Calculated properties

| formula | method | energy from the start [eV] |
|---|---|---|
| Si: silicon with 1 C and 2 Si added, in charge state +2, structure 3ec8ce | PBEsol | -0.35 |